Compound, System, Theory, Remark, Result
gas-phase reaction GaH2F → GaH2 + F, -, a collision-limit estimate on PBE0-D3(BJ), not checked against measurements, "log10 k∞ (s⁻¹), upper bound, 200 °C -42.6; log10 k∞ (s⁻¹), upper bound, 300 °C -32.2; log10 k∞ (s⁻¹), upper bound, 400 °C -25.0"
aqueous [AuCl3(OH)]⁻, "square planar, singlet", ωB97M-V/SMD//B3LYP-D4 with 12 explicit outer waters, -, Σq_IAO(outer H2O) -0.20 e
SiGe (F-43m) with P on 1.56% of the Si sites (3.7×10²⁰ cm⁻³), "ordered alloy, periodic array of neutral dopants, at the undoped r2SCAN lattice, no spin-orbit coupling", r²SCAN, not checked against measurements, theoretical host bandgap before doping 0.774 eV
gaseous Ta(SH)2, name: bis(sulfanyl)tantalum, r²SCAN-D4//ωB97X-D3(BJ), not checked against measurements; a ground state's spin is unsure, vertical ionisation energy (VIE) 7.35 eV; adiabatic ionization energy (rearranged cation) 6.11 eV; E(neutral) − E(anion) with both at the neutral equilibrium geometry 1.02 eV; adiabatic electron affinity 1.10 eV; vertical detachment energy of the anion 1.30 eV
(101) surface of α-cristobalite SiO2 with a single-silanol density of 4.9 nm⁻², "O atom (in C8H13HfO; bonded to C and Hf; accepting an H bond from O) of the adsorbed product of the step O-H* + Hf(MeCp)2Me(OMe) → O-Hf(MeCp)Me(OMe)* + MeCpH, coverage = 0.61/nm2", r²SCAN+rVV10, the product may have lower forms, bonded O–C distance 1.41 angstrom; bonded O–Hf distance 1.94 angstrom; d(H···A) of the H-bond accepted from O 1.71 angstrom; vertical distance above the highest heavy atom of the adsorbate-free surface 1.5 angstrom
bare Ru(0001), "ordered monolayer of the phosphonic acid C12H24F3O3P (R-PO(OH)2 → RPO3H* + ½ H2, R = 12,12,12-trifluorododecyl), 4.54 molecules per nm², 2 per cell", rev-vdW-DF2, this kind of calculation missed its lab check, "d_SAM (top uncoated-surface atom to top adsorbate atom, excl. H) 16.7 angstrom"
polar orthorhombic (Pca21) ZrO2, "(001) film at 0% biaxial strain, uniform polarization reversal through the tetragonal structure", RPA@r²SCAN on r²SCAN+rVV10 geometries, not checked against measurements, polarization reversal barrier 48.1 meV per formula unit
gaseous W(OH)3, name: trihydroxotungsten, CCSD(T)//ωB97X-D3(BJ), not checked against measurements; a ground state's spin is unsure, vertical ionisation energy (VIE) 7.67 eV; first adiabatic ionization energy 6.30 eV; E(neutral) − E(anion) with both at the neutral equilibrium geometry 0.79 eV; adiabatic electron affinity 0.98 eV